[r²SCAN+rVV10] NdSBr (P2_1/c, monoclinic): maximum M_2 (longitudinal acoustic mode) = 37.95 10⁻¹⁵ s³/kg, maximum n⁷p²/(ρv) for Brillouin scattering = 832.2 10⁻⁹ m² s/kg, pressure dependence of the mean index of refraction d⟨n⟩/dP = 19.67 10⁻³ per GPa, largest stress-optical coefficient = 23.3 per TPa
[r2SCAN meta-GGA] hexagonal ZnS: maximum M_2 (longitudinal acoustic mode) = 1.48 10⁻¹⁵ s³/kg, maximum n⁷p²/(ρv) for Brillouin scattering = 61.5 10⁻⁹ m² s/kg, pressure dependence of the mean index of refraction d⟨n⟩/dP = 0.71 10⁻³ per GPa, largest stress-optical coefficient = 13.46 per TPa
[r²SCAN+rVV10] Cs2Bi2ZnS5 (Pnma): maximum M_2 (longitudinal acoustic mode) = 31.14 10⁻¹⁵ s³/kg, maximum n⁷p²/(ρv) for Brillouin scattering = 1033 10⁻⁹ m² s/kg, pressure dependence of the mean index of refraction d⟨n⟩/dP = 24.09 10⁻³ per GPa, largest stress-optical coefficient = 32.03 per TPa
[r²SCAN+rVV10] Ba4Zr3O10 (I4/mmm, tetragonal): maximum M_2 (longitudinal acoustic mode) = 0.80 10⁻¹⁵ s³/kg, maximum n⁷p²/(ρv) for Brillouin scattering = 41.5 10⁻⁹ m² s/kg, pressure dependence of the mean index of refraction d⟨n⟩/dP = 1.17 10⁻³ per GPa, largest stress-optical coefficient = 2.96 per TPa
[r²SCAN+rVV10] BaCu2GeSe4 (P3_121, trigonal): maximum M_2 (longitudinal acoustic mode) = 31.61 10⁻¹⁵ s³/kg, maximum n⁷p²/(ρv) for Brillouin scattering = 64.1 10⁻⁹ m² s/kg, pressure dependence of the mean index of refraction d⟨n⟩/dP = -9.82 10⁻³ per GPa, largest stress-optical coefficient = 33.6 per TPa
[r²SCAN+rVV10] Bi6WO12 (R-3, rhombohedral): maximum M_2 (longitudinal acoustic mode) = 63.35 10⁻¹⁵ s³/kg, maximum n⁷p²/(ρv) for Brillouin scattering = 1163.4 10⁻⁹ m² s/kg, pressure dependence of the mean index of refraction d⟨n⟩/dP = 16.70 10⁻³ per GPa, largest stress-optical coefficient = 42.9 per TPa